According to r2SCAN, NaPF6·H2O (space group Pnna, orthorhombic) has an electric field gradient (EFG) Vzz at sodium nuclei of -0.68 ×10²¹ V/m², an EFG asymmetry parameter η at the Na site of 0.81, a size of the Na NMR quadrupolar coupling CQ of 1.72 MHz, a Na NQR frequency ν_NQR (highest line) of 0.949 MHz, an electric field gradient (EFG) Vzz at hydrogen nuclei of 4.14 ×10²¹ V/m² and an EFG asymmetry parameter η at the H site of 0.11.
At the r2SCAN level, Zr2Se2S (space group Immm, orthorhombic) shows an electric field gradient (EFG) Vzz at zirconium nuclei of 4.01 ×10²¹ V/m², an EFG asymmetry parameter η at the Zr site of 0.48, a size of the Zr NMR quadrupolar coupling CQ of 17.1 MHz, a Zr NQR frequency ν_NQR (highest line) of 4.92 MHz, an electric field gradient (EFG) Vzz at selenium nuclei of 1.37 ×10²¹ V/m² and an EFG asymmetry parameter η at the Se site of 0.36.
At the r2SCAN level, the hafnium titanium aluminum nitride Hf2Ti4Al3N3 (space group C2/c, monoclinic) shows an electric field gradient (EFG) Vzz at hafnium nuclei of 6.27 ×10²¹ V/m², an EFG asymmetry parameter η at the Hf site of 0.08, a size of the Hf NMR quadrupolar coupling CQ of 511 MHz and a Hf NQR frequency ν_NQR (highest line) of 109 MHz.
At the r2SCAN level, HfCrAl6 (space group P4/mmm) shows an electric field gradient (EFG) Vzz at hafnium nuclei of -1.23 ×10²¹ V/m², an EFG asymmetry parameter η at the Hf site of 0.00, a size of the Hf NMR quadrupolar coupling CQ of 100 MHz, a Hf NQR frequency ν_NQR (highest line) of 21.5 MHz, an electric field gradient (EFG) Vzz at chromium nuclei of 0.49 ×10²¹ V/m² and an EFG asymmetry parameter η at the Cr site of 0.00.
At the r²SCAN+rVV10 level, KCrP2Se2S5 (space group C2) shows an electric field gradient (EFG) Vzz at potassium nuclei of 1.41 ×10²¹ V/m², an EFG asymmetry parameter η at the K site of 0.96, a size of the K NMR quadrupolar coupling CQ of 2.06 MHz, a K NQR frequency ν_NQR (highest line) of 1.18 MHz, an electric field gradient (EFG) Vzz at chromium nuclei of -1.18 ×10²¹ V/m² and an EFG asymmetry parameter η at the Cr site of 0.09.
At the r²SCAN+rVV10 level, the francium sodium actinium bromide Fr2NaAcBr6 (space group Fm-3m, cubic) shows an electric field gradient (EFG) Vzz at francium nuclei of 0.00 ×10²¹ V/m², an electric field gradient (EFG) Vzz at sodium nuclei of 0.00 ×10²¹ V/m², an electric field gradient (EFG) Vzz at actinium nuclei of 0.00 ×10²¹ V/m², an electric field gradient (EFG) Vzz at bromine nuclei of 3.23 ×10²¹ V/m², an EFG asymmetry parameter η at the Br site of 0.00 and a size of the Br NMR quadrupolar coupling CQ of 24.1 MHz.
According to r2SCAN, the magnesium zirconium fluoride MgZr2F10 (space group C2/c, monoclinic) has an electric field gradient (EFG) Vzz at magnesium nuclei of -1.63 ×10²¹ V/m², an EFG asymmetry parameter η at the Mg site of 0.28, a size of the Mg NMR quadrupolar coupling CQ of 7.84 MHz, a Mg NQR frequency ν_NQR (highest line) of 2.32 MHz, an electric field gradient (EFG) Vzz at zirconium nuclei of -5.41 ×10²¹ V/m² and an EFG asymmetry parameter η at the Zr site of 0.80.
According to r²SCAN+rVV10, PdGe2Te4 (space group R-3m, rhombohedral) has an electric field gradient (EFG) Vzz at palladium nuclei of 2.52 ×10²¹ V/m², an EFG asymmetry parameter η at the Pd site of 0.00, a size of the Pd NMR quadrupolar coupling CQ of 40.2 MHz, a Pd NQR frequency ν_NQR (highest line) of 12.1 MHz, an electric field gradient (EFG) Vzz at germanium nuclei of -2.48 ×10²¹ V/m² and an EFG asymmetry parameter η at the Ge site of 0.00.
At the r²SCAN+rVV10 level, the tantalum niobium selenide TaNb3Se8 (space group Pm, monoclinic) shows an electric field gradient (EFG) Vzz at tantalum nuclei of -18.8 ×10²¹ V/m², an EFG asymmetry parameter η at the Ta site of 0.11, a size of the Ta NMR quadrupolar coupling CQ of 1442 MHz and a Ta NQR frequency ν_NQR (highest line) of 309 MHz.
According to r2SCAN, the gadolinium osmium oxide Gd6OsO12 (space group R-3, rhombohedral) has an electric field gradient (EFG) Vzz at gadolinium nuclei of -26.5 ×10²¹ V/m², an EFG asymmetry parameter η at the Gd site of 0.52, a size of the Gd NMR quadrupolar coupling CQ of 815 MHz and a Gd NQR frequency ν_NQR (highest line) of 425 MHz.
At the r²SCAN+rVV10 level, C3H9Cl3GaOP (space group Cc, monoclinic) shows an electric field gradient (EFG) Vzz at oxygen nuclei of 12.1 ×10²¹ V/m², an EFG asymmetry parameter η at the O site of 0.24, a size of the O NMR quadrupolar coupling CQ of 7.50 MHz and an O NQR frequency ν_NQR (highest line) of 2.22 MHz.
At the r²SCAN+U level, the silver copper fluoride Ag2CuF5 (space group Pbam, orthorhombic) shows an electric field gradient (EFG) Vzz at silver nuclei of -10.4 ×10²¹ V/m², an EFG asymmetry parameter η at the Ag site of 0.23, an electric field gradient (EFG) Vzz at copper nuclei of 26.0 ×10²¹ V/m², an EFG asymmetry parameter η at the Cu site of 0.24, a size of the Cu NMR quadrupolar coupling CQ of 138 MHz and a Cu NQR frequency ν_NQR (highest line) of 69.8 MHz.
At the r2SCAN level, the Mg-Ga-Sn compound Mg2Ga9Sn (space group P4/mmm, tetragonal) shows an electric field gradient (EFG) Vzz at magnesium nuclei of -0.03 ×10²¹ V/m², an electric field gradient (EFG) Vzz at tin nuclei of 5.87 ×10²¹ V/m² and an EFG asymmetry parameter η at the Sn site of 0.00.
According to r²SCAN+rVV10, C20H22Br2N2O2 (space group P-1) has an electric field gradient (EFG) Vzz at oxygen nuclei of -14.1 ×10²¹ V/m², an EFG asymmetry parameter η at the O site of 0.81, a size of the O NMR quadrupolar coupling CQ of 8.75 MHz, an O NQR frequency ν_NQR (highest line) of 2.39 MHz, an electric field gradient (EFG) Vzz at nitrogen nuclei of -2.42 ×10²¹ V/m² and an EFG asymmetry parameter η at the N site of 0.18.
At the r²SCAN+U level, the magnesium cadmium manganese chloride MgCdMnCl6 (space group P42nm, tetragonal) shows an electric field gradient (EFG) Vzz at magnesium nuclei of 0.56 ×10²¹ V/m², an EFG asymmetry parameter η at the Mg site of 0.61, a size of the Mg NMR quadrupolar coupling CQ of 2.68 MHz, a Mg NQR frequency ν_NQR (highest line) of 0.755 MHz, an electric field gradient (EFG) Vzz at cadmium nuclei of -2.43 ×10²¹ V/m² and an EFG asymmetry parameter η at the Cd site of 0.79.
According to r²SCAN+rVV10, the magnesium plutonium iodide MgPuI6 (space group P-31m, trigonal) has an electric field gradient (EFG) Vzz at magnesium nuclei of -0.33 ×10²¹ V/m², an EFG asymmetry parameter η at the Mg site of 0.00, a size of the Mg NMR quadrupolar coupling CQ of 1.61 MHz, a Mg NQR frequency ν_NQR (highest line) of 0.484 MHz, an electric field gradient (EFG) Vzz at iodine nuclei of -21.9 ×10²¹ V/m² and an EFG asymmetry parameter η at the I site of 0.83.